Within r2SCAN+D3(BJ), LaBiO2Se (#11) (-3% uniaxial deformation along [001]) is found to have a direction-averaged optical dielectric constant of 6.497 and a static refractive index n(0) averaged over directions of 2.549.
TiRh3 (#194) was studied in DFT (r2SCAN), where its phonon-induced electrical resistivity parallel to the basal plane at 300 K equals 21.54 micro-ohm cm, its phonon-limited resistivity along the c axis at 300 K equals 14.69 micro-ohm cm, its λ_e-ph equals 0.487 and its average distance an electron travels between collisions at 300 K equals 5.968 nm.
AsSeF (#11) was studied in rVV10, where its electron effective mass m* equals 0.25 m_0.
Within DFT (PBEsol), KLi2P (#160) is found to have a Voigt–Reuss–Hill shear modulus of 12.74 GPa, a Young's modulus (Voigt–Reuss–Hill average) of 32.44 GPa, a C11 of 74.54 GPa, a C12 of 11.72 GPa and a C13 of 0.58 GPa.
ZrNiCuAl (#216) was studied in PET-OMat-S (machine-learned potential), where its v_L (polycrystal) equals 5.362 km/s, its S-wave velocity of the polycrystalline material equals 2.517 km/s and its Debye temperature from elastic constants equals 344.7 K.
Within rVV10, MgMn2O8 (P-3m1) is found to have a lowest zone-centre optic mode frequency (negative when imaginary) of -43.70 cm⁻¹.
Cd5ZnSTe5 (#156) was studied in Stillinger-Weber (force field) (remark: without LO-TO splitting), where its ω_max(Γ) equals 334 cm⁻¹.
PrIrPt (#74) (-1% uniaxial deformation along [100]) was studied in DFT (PBEsol), where its cell length a equals 5.266 Å, its lattice parameter b equals 5.393 Å, its length of lattice vector c equals 7.627 Å, its volumetric mass density equals 16.20 g/cm³, its average nearest-neighbour interatomic distance equals 2.809 Å and its smallest first-neighbour distance of iridium equals 2.681 Å.
Within DFT (PBEsol), Ba3GaO (#221) is found to have an electronic DOS in a window of about ±0.4 eV centered on the Fermi energy of 0.807 states/eV per atom and a highest Γ-point phonon frequency of the simulation cell of 289.2 cm⁻¹.
Within r2SCAN+D3(BJ), Ba2CaSrNb2O9 (#164) is found to have an average volume per atom of 15 Å³/atom.
Within PET-MAD-S 1.6 (machine-learned potential), HgZn3Se2Te2 (#156) is found to have a C44 of 18.31 GPa, a Hill-averaged Poisson ratio of 0.309, a v_L (polycrystal) of 3.539 km/s, a S-wave velocity of the polycrystalline material of 1.860 km/s and a Debye temperature from elastic constants of 205.9 K.
La2Zn3Hg3Si2 (#5) was studied in SevenNet-0 (machine-learned potential), where its K_0 equals 60 GPa.
W2Pt (#140) was studied in AM05, where its lowest zone-centre optic mode frequency (negative when imaginary) equals 83.40 cm⁻¹.
Within DFT (PBEsol), HfTa2V3C6 (P4/mmm) is found to have a K_0 of 307 GPa.
CdSiN2 (#122) was studied in PET-OMAD-S+D3(BJ) (machine-learned potential), where its lowest zone-centre optic mode frequency (negative when imaginary) equals 104.4 cm⁻¹, its average lattice thermal conductivity at 300 K equals 25.43 W/m·K, its phonon thermal conductivity perpendicular to the c-axis at 300 K equals 26.59 W/m·K, its c-axis phonon thermal conductivity κ_ph at T = 300 K equals 23.09 W/m·K and its mean κ_lat of the monoisotopic crystal at T = 300 K equals 26.86 W/m·K.
YNi3ZnAl (#10) (with the lattice vectors of CaNi3ZnAl) was studied in r2SCAN+SOC, where its electronic DOS in a window of about ±0.2 eV centered on the Fermi energy equals 0.660 states/eV per atom.
Within DFT (r2SCAN), Rb2AuCuSe2 (#12) (-2% uniaxial deformation along [001]) is found to have a lowest zone-centre optic mode frequency (negative when imaginary) of 26.87 cm⁻¹, a direction-averaged optical dielectric constant of 4.522 and a static refractive index n(0) averaged over directions of 2.127.
Ti3Cu2 (I4/mmm) (at 4 GPa) was studied in DFT (PBEsol) (remark: without LO-TO splitting), where its ω_max(Γ) equals 313 cm⁻¹.
Ba2Mg2SeS3 (#25) was studied in hybrid DFT (HSE06), where its volumetric mass density equals 3.958 g/cm³, its average nearest-neighbour interatomic distance equals 2.687 Å, its cell length a equals 4.275 Å, its lattice parameter b equals 5.083 Å, its length of lattice vector c equals 9.626 Å and its average distance between each S atom and its closest neighbour equals 2.519 Å.
W2V2Si3Ge (#6) (with the lattice vectors of W2Ti2Si3Ge) was studied in mBEEF, where its electronic DOS in a window of about ±0.2 eV centered on the Fermi energy equals 0.691 states/eV per atom.
YClBr2 (C2/m) (+0.75% biaxial strain in the (001) plane) was studied in HSE06+D3, where its cell length a equals 7.210 Å, its lattice parameter b equals 12.14 Å, its length of lattice vector c equals 6.930 Å, its volumetric mass density equals 3.301 g/cm³, its average nearest-neighbour interatomic distance equals 2.721 Å and its smallest first-neighbour distance of yttrium equals 2.643 Å.
Hf2ZrTi3N6 (#12) (under an applied pressure of 9 GPa) was studied in HSEsol+SOC, where its electronic DOS in a window of about ±0.4 eV centered on the Fermi energy equals 0.295 states/eV per atom.
Within r2SCAN+rVV10, Ba2CuO2F (#166) (remark: doubtful) is found to have a direction-averaged hole mass m_h (harmonic mean) of 5.271 m_0.
Within DFT (r2SCAN), Pd3FeZn2 (P4/mmm) is found to have a calculated band gap of 0.0 eV.